Calculated properties

G0W0@ωB97X-D3(BJ)//ωB97X-D3(BJ) gives gaseous LaCl3(NH3) (name: amminetrichlorolanthanum) (remark: not checked against measurements) an electron binding energy of occupied level 7, numbered downward from the highest with degenerate levels taken together of 23.4 eV, an electron binding energy of occupied level 8, numbered downward from the highest with degenerate levels taken together of 26.5 eV, an electron binding energy of occupied level 9, numbered downward from the highest with degenerate levels taken together of 26.9 eV and an electron binding energy of occupied level 10, numbered downward from the highest with degenerate levels taken together of 30.0 eV.
HSE06 ΔSCF on r2SCAN+rVV10 geometries predicts that a surface Al atom (bonded to 3 N, and to C of the adsorbate; 1.7 Å below the adsorbate-free surface's top heavy atom; one of 2 alike) beside intact adsorbed AlMe3 on (0001) surface of AlN with three fluorine atoms for every four outermost aluminum atoms (adsorbed at a surface density of 1.00 × 10¹⁴ per cm²) (remark: its lab check passed, but had no case like this; the slab has an unscreened polarization field; the slab's own field lowers the top's lines by roughly 0.55 eV against the substrate's; its calibration, in a metal, may not carry over; a bond of the surface opens) has an Al 2p3/2 BE (vs. E_vac of the adsorbate-free surface, one-point calibration to experiment) of 79.92 eV.
PBEsol predicts that randomly distributed Re_Al substitutional defects in RuAl in Pm-3m (c = 2.8/100 per lattice site, or 6% relative to Al sites only) has a minimum interatomic distance r_min for Re-Re pairs of 3.10 Å, a d_min(Re–Al) of 2.89 Å, a d_min(Re–Ru) of 2.50 Å, a minimum interatomic distance r_min for Al-Al pairs of 2.90 Å, a d_min(Al–Ru) of 2.54 Å and a minimum interatomic distance r_min for Ru-Ru pairs of 2.94 Å.
LDA predicts that polar o-phase (Pca21) ZrO2 containing uncompensated O vacancies at a site concentration of 1.56% ((111) film at -2% biaxial strain, Zr32O63 cell, lowest unconstrained path found for polarization reversal in 32 formula units) (remark: not checked against measurements; a path that begins at a vacancy wasn't tried) has a polarization reversal barrier of 25.0 meV per formula unit.
transition-state theory on r2SCAN+rVV10 predicts that the reaction O-H* + O-Fe(C5H5)* → (O)2Fe* + CpH (later ligand exchange; following O-H* + FeCp2 → O-Fe(C5H5)* + CpH; the grafted Fe is bonded to one O and one OH of the surface) on a-SiO2 with 4.1 OH/nm² (surface supercell of 1.45 nm²) (remark: this method missed its lab check on barriers; a spin crossing wasn't calculated; a structure isn't fully relaxed; may be largely strain; one patch of a glass that a learned potential made; the path was followed in a higher electronic state) has a log k (base 10, s⁻¹), 100 °C of -7.7, a log k (base 10, s⁻¹), 200 °C of -3.5, a log k (base 10, s⁻¹), 300 °C of -0.8 and a log k (base 10, s⁻¹), 400 °C of 1.1.
r2SCAN predicts that a Si vacancy near the interface of SiO2 on Si(111) (4.9 Å into the Si from interface 1, at a site bonded to 4 Si, Fermi level at the VBM of Si, against Si) (remark: one site in one model; a nearby site is lower; a lower state of another sort isn't counted; not checked against measurements) has a defect formation energy in charge state +1 of 3.78 eV, a defect formation energy in charge state 0 of 3.64 eV and a defect formation energy in charge state -1 of 4.24 eV.
r2SCAN gives Ta-site Ir in amorphous Ta2N (average over sites) (remark: not checked against measurements; a learned potential made the glass; other atoms move most in some hops; some hops don't start from their lowest state; only 1 site gave a value; sites were chosen for an easy hop of the host's atom) an activation energy offset from tantalum self-diffusion by vacancy hopping (migration energy difference minus vacancy binding energy) of -1.92 eV.
RPBE on rescaled r2SCAN geometries gives brittle cleavage parallel to the (01-12) crystallographic plane of TaN in P-6m2 (WC-type, cleaved between atomic layers 0.42 Å apart to give N- and Ta-terminated surfaces) (remark: not checked against measurements) an ideal work of separation to form two surfaces relaxed with (1×1) periodicity of 5.42 J m⁻², a rigid W_sep (both faces together, unrelaxed) of 7.37 J m⁻² and a maximum traction under rigid separation (estimated at the r2SCAN peak-traction opening) of 62.5 GPa.